Within PBEsol with a finer k-mesh on r²SCAN+rVV10 geometries, a shorted parallel-plate capacitor made of (0001)-oriented WZ Al0.67Sc0.33N and (111)-oriented, titanium-terminated TiN electrodes (8 cation planes thick, ordered alloy with zigzag chains of the rarer cation, rock-salt TiN strained to fit the film, abrupt single-domain model, polarized from bottom to top, with one added N atom in the bottom electrode, one per 55 Å², neutral cell) (remark: not checked against measurements; the electrode is strained by up to 5.6%; an electrode reconstructed; the added atom left the layer that it was put in) is found to have a ΔE_f(added N), N2 reference at 0 K, uncorrected of 5.10 eV.

Within r²SCAN+rVV10, the band of the N-H stretch of hydrogen-bonded NH bonded to Hf and Si (one mode per cell) at the reacting site after the step N-H* + HfCl4 → N-HfCl3* + HCl on β-Si3N4(10-10) with NH2 and NH coverages of 4.5 and 4.5 nm⁻² (1.3 nm² surface cell) (remark: such values missed their lab check in r2SCAN+rVV10; the product may have lower forms; rough for a hydrogen-bonded group) is found to have an anharmonic frequency (Morse estimate) of 3225 cm⁻¹.

the homogeneous gas-phase protolytic reaction between SiHCl2OH and H2O producing SiHCl(OH)2 and HCl was studied in PW6B95-D3(BJ)//ωB97X-D3(BJ) (remark: the same calculation in ωB97M-V missed its lab check on activation energies; part of the path wasn't followed, so the barrier may be higher), where its activation enthalpy at 298 K relative to the separated reactants on the singlet surface equals 50.9 kJ mol⁻¹.

the reaction Rh(CF3C(O)CC(CF3)O)* → Rh* + CF3C(O)CC(CF3)O* on Rh(100) was studied in rev-vdW-DF2 (remark: this method puts whole depositions too far uphill; a bond is so stretched that an adsorbate may be little more than its pieces; a ligand is bound by another atom than usual), where its reaction energy E_rxn, non-interacting separate adsorbates equals -0.18 eV.

InGaZnO4 (R3m) doped with germanium to 4.9×10²⁰ atoms/cm³ (4% of the zinc sites) (host crystal with unmixed Ga and Zn layers at its undoped r2SCAN lattice constants, regularly spaced neutral dopants, without spin-orbit effects) was studied in TASK on r²SCAN geometries (remark: the same calculation in HSE06 missed its lab check), where its shift of the absorption onset to higher energy on filling the rigid bands of the undoped host with as many electrons equals 1.058 eV, its m*_opt (undoped host, rigid bands, same electron concentration) equals 0.424 m_e and its bare plasma energy for the same number of electrons in the rigid bands of the undoped host equals 1.79 eV.

Within LAK on r²SCAN geometries, an O atom (bonded to 3 In and 1 Ga; 3.08 Å from the defect) at an O vacancy (charge 0; the missing O was bonded to 3 In and 1 Ga; nearest metals Ga at 1.6 Å, In at 2.0 Å, In at 2.6 Å, In at 2.6 Å and In at 3.6 Å) in amorphous In-Ga-Zn oxide (In:Ga:Zn = 3:2:1) (remark: such values missed their lab check; a learned potential made the glass) is found to have an oxygen-17 quadrupolar coupling C_Q of -2.21 MHz.

Within RPBE//r²SCAN+rVV10, the reaction O-H* + Ti(NEtMe)4 → O-Ti(NEtMe)3* + HNEtMe (first ligand exchange) on α-cristobalite SiO2(101) with a single-silanol density of 4.9 nm⁻² (cell area 1.63 nm²) (remark: r2SCAN+rVV10 missed its lab check on barriers; a higher saddle may lie on the way; the saddle covers only a later part of the step) is found to have an activation barrier from the start of the path of 0.47 eV, a ΔE_TS (vs. separated reactants) of 0.58 eV and an overall activation energy (maximum energy increase from any state to any later state, including desorption) of 0.58 eV.

Within HSE06 + one-dimensional multiphonon theory, La-site Ti in A-type lanthanum oxide (total magnetic moment 1 μB for q = +2 and 0 μB for q = +1) (remark: the host also self-traps holes; from an extrapolated curve; such values missed their lab check badly, and real capture can be far faster) is found to have a hole capture cross section by direct multiphonon emission at room temperature for the defect in charge state +1 of 1.4e-17 cm², a hole capture cross section by direct multiphonon emission at 150 K for the defect in charge state +1 of 2.6e-18 cm², a hole capture cross section by direct multiphonon emission at 450 K for the defect in charge state +1 of 2.9e-17 cm², a hole capture coefficient C_p at room temperature by direct multiphonon capture, initial charge state +1 of 1.1e-10 cm³/s and a local Arrhenius activation energy of the cross-section for capturing a hole at charge +1, near 300 K of 0.05 eV.

A P vacancy adjacent to P-site C in zinc-blende indium phosphide (charge 0, atom: P with 4 In at 2.53 to 2.59 Å, 4.2 Å from the defect) was studied in HSE06 ΔSCF on r²SCAN geometries (remark: such values missed their lab check, which had only other elements; one k-point can split like atoms by about 0.3 eV), where its P 2p BE shift vs. pristine crystal equals 0.16 eV.

Within r²SCAN + T-matrix, the F interstitial in zinc-blende GeSi (ordered model, q = +1) (remark: not checked against measurements; the real, disordered material conducts heat much less well; rough, as an atom is too loosely held to be harmonic; its structure depends on the supercell's size) is found to have a lowest phonon scattering resonance frequency (sharp or broad) from phase-shift analysis of 0.55 THz.

Within DD-PBE0 on HSE06 geometries, Hf-site Ti adjacent to O-site N in m-hafnium oxide (charge +2, spin 1/2, on the O site with 3 Hf at a mean 2.08 Å, about C1 symmetry, nucleus: Ti with 6 O at 1.92 to 2.26 Å and 1 N at 2.01 Å, part of the defect, 2.01 Å from the atom with the most spin) is found to have a Voronoi atomic spin population ρ of -0.035 electrons.

the aqueous cleavage of the Al-N bond of Al(OH)2(H2O)-NH2 (a cluster model of AlN) by HBr (3 further explicit waters, etchant at 1 mol/L, its parts already together, a path on which the metal first binds the new group) was studied in LC-ωPBE-D3(BJ)/SMD//B3LYP-D4 (remark: this method missed its lab check; includes the metal's uptake of water; the metal may hold too few waters), where its Gibbs free energy of the reactant complex relative to the separated reactants at 25 °C equals -20.6 kJ mol⁻¹, its free energy of TS1 (Al–Br formation with H transfer) relative to the isolated reactants at 25 °C equals -0.2 kJ mol⁻¹, its free energy at 25 °C of the intermediate with the bond unbroken and a new non-aqua ligand on the metal centre, relative to the isolated reactants equals -3.8 kJ mol⁻¹, its free energy of the second transition state (Al–N bond breaking) relative to the isolated reactants at 25 °C equals 34.8 kJ mol⁻¹ and its Gibbs free energy of the product complex relative to the separated reactants at 25 °C equals -16.2 kJ mol⁻¹.

an Pt atom inserted into amorphous Mo2C (initial guess: largest voids, structure relaxed, mean across sites) was studied in r²SCAN (remark: a learned potential made the glass), where its Bader charge of Pt at its equilibrium site equals -0.94 e, its Bader atomic volume of Pt in the relaxed resting position equals 18.4 Å^3, its local moment on the Pt atom at its resting site equals 0 μ_B and its minimum interatomic distance to Pt at its resting site equals 2.25 Å.

gaseous N2H (name: diazenyl radical) was studied in G0W0@ωB97X-D3(BJ)//ωB97X-D3(BJ) (remark: not checked against measurements), where its BE of occupied level 7 (levels counted from the highest, degeneracies grouped) equals 21.8 eV, its BE of occupied level 8 (levels counted from the highest, degeneracies grouped) equals 22.6 eV and its BE of occupied level 9 (levels counted from the highest, degeneracies grouped) equals 33.2 eV.

Interstitial He (He(i)) diffusion in rock-salt tantalum carbide (path: the lowest for long-range travel) was studied in PBEsol (remark: not checked against measurements), where its lowest principal value of the migration dipole tensor, P_saddle − ⟨P_ground⟩ with the ground state averaged over its orientations (positive when it dilates the lattice) equals -10.6 eV, its middle eigenvalue of ΔP = P_saddle − ⟨P_ground state⟩, with ⟨ ⟩ the average over orientations (positive for lattice expansion) equals 9.4 eV and its maximum eigenvalue of the elastic dipole difference P_saddle − ⟨P_gs⟩, with ⟨ ⟩ the average over orientations (positive = expansive) equals 12.2 eV.

Within G0W0@ωB97X-D3(BJ)//ωB97X-D3(BJ), gaseous GaMe2(iPr) (name: isopropyldimethylgallium) (remark: not checked against measurements) is found to have a BE of occupied level 8 (levels counted from the highest, degeneracies grouped) of 15.2 eV, a BE of occupied level 9 (levels counted from the highest, degeneracies grouped) of 18.8 eV, a BE of occupied level 10 (levels counted from the highest, degeneracies grouped) of 21.7 eV, a BE of occupied level 11 (levels counted from the highest, degeneracies grouped) of 22.1 eV, a BE of occupied level 12 (levels counted from the highest, degeneracies grouped) of 24.5 eV and a BE of occupied level 13 (levels counted from the highest, degeneracies grouped) of 25.2 eV.

Within rev-vdW-DF2, the reaction Sc(Me-amd)Cp2(g) + 5/2 [AlI3]2(g) + 6 H2(g) → Al3Sc(s) + 2 AlCp(g) + CH3NCCH2(g) + HCN(g) + 15 HI(g) (Me-amd: N,N'-dimethylacetamidinate) (remark: this method missed its lab check, putting depositions too far uphill) is found to have an electronic reaction energy ΔE_r of 23.50 eV, a Gibbs free energy change at 200 °C for gaseous reactants and products each at 1 bar of 15.64 eV, a Gibbs free energy change at 300 °C for gaseous reactants and products each at 1 bar of 14.23 eV and a Gibbs free energy change at 400 °C for gaseous reactants and products each at 1 bar of 12.83 eV.

Zr-site Tc in m-zirconia (total magnetization (μB): 2 for q = -3, 1 for q = -4, metastable minimum for q = -4) was studied in HSE06 (remark: one charge is never the lowest (negative U); the spin is unsure; one charge would lose its carrier to a band; from an extrapolated curve; such barriers missed their lab check, and real ones can be far lower), where its Marcus-theory energy barrier to electron capture, initial charge -3 equals 0.30 eV.

A Hf atom (bonded to 8 O at 2.03 to 2.80 Å; bonded to the added O; 2.1 Å into the amorphous HfO2 from the interface) at interstitial O (charge -2; 2.8 Å into the amorphous HfO2 from the interface) in a stack of a-HfO2/a-SiO2 stack was studied in r²SCAN ΔSCF on HSE06 geometries (remark: atoms' shifts narrowly missed their lab check; one small model of the interface; includes a wider rearrangement of the stack; atoms move off their sites; the frozen core made Hf's shifts 21% too large in test molecules), where its Hf 4f BE shift vs. the same atom without the defect equals -0.85 eV.

An O atom (bonded to 1 In, 1 Ga and 1 Zn; 3.18 Å from the defect) at interstitial H (charge +1; as a hydroxyl; nearest metals Ga at 2.4 Å, In at 2.7 Å, Ga at 3.0 Å, Zn at 3.1 Å and Ga at 3.4 Å) in amorphous indium gallium zinc oxide with an atomic ratio of In:Ga:Zn = 1:4:1 was studied in LAK on r²SCAN geometries (remark: such values missed their lab check; a learned potential made the glass), where its oxygen-17 quadrupolar coupling C_Q equals 5.22 MHz.

Zn migration by the vacancy mechanism in RuTi (Pm-3m) (on Ti's site, paired with a vacancy of Ti) was studied in RPBE on r²SCAN geometries (remark: not checked against measurements; an upper bound; activation energies built on it missed their lab check), where its migration energy for three-dimensional diffusion equals 2.47 eV and its highest saddle-point energy for solute jumps, relative to the most stable solute–vacancy pair equals 1.83 eV.

Within transition-state theory with Eckart tunneling on PW6B95-D3(BJ)//ωB97X-D3(BJ), the homogeneous gas-phase protolytic reaction between SiHCl2I and HI producing SiCl2I2 and H2 (remark: the same calculation in ωB97M-V missed its lab check on rates) is found to have a log10 of the bimolecular rate constant in cm³/(molecule·s) at 100 °C (high-pressure limit) of -37.1, a log10 of the bimolecular rate constant in cm³/(molecule·s) at 200 °C (high-pressure limit) of -32.2, a log10 of the bimolecular rate constant in cm³/(molecule·s) at 300 °C (high-pressure limit) of -28.9 and a log10 of the bimolecular rate constant in cm³/(molecule·s) at 400 °C (high-pressure limit) of -26.5.

Zr-site vanadium in ZrN (zirconium nitride) (Fm-3m) (chemical potentials bounded by the elemental phases or spontaneous vacancy formation, competing compounds not considered) was studied in PBEsol on r²SCAN geometries (remark: not checked against measurements), where its V impurity formation energy in the Zr-rich limit, referenced to bulk V equals 1.76 eV and its V impurity formation energy in the N-rich limit, referenced to bulk V equals -1.21 eV.

Within r²SCAN+rVV10 on rescaled rev-vdW-DF2 geometries, Sc in place of one W atom in the top plane of the W(100) surface (remark: the same calculation in rev-vdW-DF2 missed its lab check on pure metals) is found to have a substitutional energy of Sc at the W site (μ_Sc and μ_W from the pure solids) of -2.18 eV and an energy of the impurity at this site relative to the same kind of site 4.6 Å deep (negative means more stable here) of -2.99 eV.

the S-for-C substitution in the near-interface region of SiO2 on polar-oriented 4H-SiC (in 4H-SiC, 1.2 Å from Si-face SiO2/4H-SiC(0001) interface 1, site coordinated by 4 Si) was studied in TASK (remark: one site in one model; the same calculation in HSE06 missed its lab check), where its +2/0 CTL referenced to the 4H-SiC VBM equals 2.33 eV.

Within TASK on r²SCAN geometries, β-Ga2O3 (C2/m) containing Se_O defects at 6.3×10²⁰ cm⁻³ (1.11% of all O sites) (periodic charge-neutral dopants, site bordering 3 Ga (1 fourfold-coordinated), lattice of the undoped crystal from r2SCAN, no spin-orbit coupling) (remark: not checked against measurements) is found to have a theoretical average energy of the lowest dopant band in the gap above the VB edge of 0.27 eV, a theoretical impurity band bottom of the lowest in-gap band, above the VBM of 0.25 eV, a theoretical lowest in-gap IB top above the VBM of 0.29 eV, a filling fraction of the lowest-lying in-gap impurity band of 100 %, a localization on Se of the lowest impurity band in the gap of 24 % and a selenium-neighbour weight of the lowest impurity band in the gap of 9 %.

C-site Mg in 3C-silicon carbide (off-site Mg (Mg_i-vacancy-like), q = +1, spin moment 1 μ_B per defect, n_def = 1×10²⁰ cm⁻³, carrier scattering not included) was studied in r²SCAN + T-matrix and Boltzmann transport (remark: this method missed its lab check on dopants that give free carriers; the defect's scattering is probably a little low; leaves out scattering by the defect's spin or reorientation; rough, as its electronic state depends on the k-points), where its defect contribution to the mean phonon scattering rate at 2 THz equals 2.7 ns⁻¹, its defect contribution to the mean phonon scattering rate at 3 THz equals 220 ns⁻¹, its defect contribution to the mean phonon scattering rate at 4 THz equals 85 ns⁻¹, its defect contribution to the mean phonon scattering rate at 6 THz equals 270 ns⁻¹, its defect contribution to the mean phonon scattering rate at 8 THz equals 210 ns⁻¹ and its defect contribution to the mean phonon scattering rate at 12 THz equals 190 ns⁻¹.

Within HSE06 on r²SCAN geometries, an O atom (bonded to 3 Ga at 1.83 to 1.88 Å) in amorphous indium-gallium oxide (1:5 In:Ga) (undefected host, quenched structure no. 3) (remark: such values missed their lab check; a learned potential made the glass) is found to have an oxygen-17 quadrupolar coupling C_Q of 6.07 MHz.

A Ga atom (bonded to 4 O at 1.84 to 1.90 Å) in amorphous Ga-Zn oxide (Ga:Zn = 2:1) (defect-free, quenched sample 8) was studied in r²SCAN (remark: such values missed their lab check; a learned potential made the glass), where its gallium-71 quadrupolar coupling C_Q equals 19.4 MHz and its quadrupole asymmetry parameter η equals 0.25.

Within HSE06 on r²SCAN geometries, an O atom (bonded to 2 In and 2 Zn at 2.04 to 2.17 Å) in amorphous indium-zinc oxide (1:3 In:Zn) (undefected host, quenched structure no. 5) (remark: such values missed their lab check; a learned potential made the glass; the sign means little, as η is near 1) is found to have an oxygen-17 quadrupolar coupling C_Q of 2.63 MHz.

In-site Ba in InAl3P4 (P-43m) (alloy with ordered site occupancies) was studied in HSE06, where its Ba–P nearest-neighbour bond length for charge +1 equals 2.89 Å, its Ba off-site displacement, q = +1 equals 0.83 Å, its Ba–P nearest-neighbour bond length for charge 0 equals 2.87 Å, its Ba off-site displacement, q = 0 equals 0.46 Å, its Ba–P nearest-neighbour bond length for charge -1 equals 2.87 Å and its Ba off-site displacement, q = -1 equals 0.12 Å.

Within r²SCAN, HfSi2 (hafnium disilicide) (Cmcm) (C49 phase (c < a < b setting), uniaxial tension along [100], lateral stresses relaxed) (remark: this method missed its lab check; in r2SCAN an instability sets in before the peak) is found to have an ideal tensile strength (first maximum of the true stress) of 24.5 GPa and a σ_ideal/E of 0.116.